Simulation summary

Within PW91, Fe4HfMnO8 (space group F-43m) (remark: not the ground state; doubtful: it includes the strain energy of another functional's geometry) is found to have an energy of mixing ΔE_mix (reference states: Fe2HfO4 and Fe2MnO4, both in space group Fd-3m) of -19.66 meV/atom.